Formula & Space group & Case & Functional & Remark & Result \\
\hline
tungsten disulfide (WS2) & P-6m2, no. 187 & S vacancy defect, 2g site at (0, 0, 0.4) & r2SCAN+rVV10 with HSE06 band edges & further charges may be stable & no. of unpaired electrons for defect charge 0 0.00; no. of unpaired electrons for defect charge -1 1 \\
barium germanate (BaGeO3) & P212121, no. 19 & Sb replacing Ge & r2SCAN with HSE06 band edges & - & no. of unpaired electrons for defect charge +1 0.00; no. of unpaired electrons for defect charge 0 1; no. of unpaired electrons for defect charge -1 0.00 \\
barium lanthanum bismuth oxide (Ba2LaBiO6) & C2/m, no. 12 & Bi vacancy defect & r2SCAN with HSE06 band edges & - & no. of unpaired electrons for defect charge +3 0.00; no. of unpaired electrons for defect charge +2 1; no. of unpaired electrons for defect charge +1 0.00; no. of unpaired electrons for defect charge -1 0.00; no. of unpaired electrons for defect charge -3 0.00; no. of unpaired electrons for defect charge -5 0.00 \\
barium aluminum fluoride (Ba3AlF9) & Pnma, no. 62 & La replacing Ba, on the 4c site with fractional coordinates (0.05, 0.25, 0.1) & r2SCAN with HSE06 band edges & further charges may be stable & no. of unpaired electrons for defect charge +1 0.00; no. of unpaired electrons for defect charge 0 1 \\
DyPSe3S & P-1, no. 2 & F replacing Se, 2i Wyckoff site with reduced coordinates (0.07, 0.04, 0.73) & r2SCAN+rVV10 with HSE06 band edges & - & no. of unpaired electrons for defect charge +1 0.00; no. of unpaired electrons for defect charge 0 1; no. of unpaired electrons for defect charge -1 0.00 \\
molybdenite (molybdenum disulfide) & P63/mmc, no. 194 & Si in an interstitial position & r2SCAN+rVV10 with HSE06 band edges & - & no. of unpaired electrons for defect charge +2 0.00; no. of unpaired electrons for defect charge +1 1; no. of unpaired electrons for defect charge 0 0.00; no. of unpaired electrons for defect charge -2 0.00 \\
rubidium sodium zinc phosphide (RbNaZn2P2) & P-3m1, no. 164 & P self-interstitial & r2SCAN with HSE06 band edges & further charges may be stable & no. of unpaired electrons for defect charge 0 1; no. of unpaired electrons for defect charge -1 0.00 \\
BaMg2P2 & P-3m1 & Cr on Mg's site & r2SCAN+rVV10 with HSE06 band edges & - & no. of unpaired electrons for defect charge +2 2; no. of unpaired electrons for defect charge +1 3; no. of unpaired electrons for defect charge 0 4; no. of unpaired electrons for defect charge -1 5 \\
BiZn2VO6 & P-1 & Zn on Bi's site & r2SCAN with HSE06 band edges & - & no. of unpaired electrons for defect charge +1 0.00; no. of unpaired electrons for defect charge 0 1; no. of unpaired electrons for defect charge -1 0.00 \\
Sr7GeN6 & Pbcn, no. 60 & Al replacing Ge & r2SCAN with HSE06 band edges & - & no. of unpaired electrons for defect charge +2 1; no. of unpaired electrons for defect charge +1 0.00; no. of unpaired electrons for defect charge 0 1; no. of unpaired electrons for defect charge -1 0.00 \\
TaI2Cl3 & P-1, no. 2 & Cl vacancy defect, 2i Wyckoff site with reduced coordinates (0.27, 0.0, 0.25) & r2SCAN+rVV10 with HSE06 band edges & further charges may be stable & no. of unpaired electrons for defect charge +1 0.00; no. of unpaired electrons for defect charge 0 1 \\
Zn3In2Se6 & R3 & Co on Zn's site & r2SCAN+rVV10 with HSE06 band edges & - & no. of unpaired electrons for defect charge +1 4; no. of unpaired electrons for defect charge 0 3 \\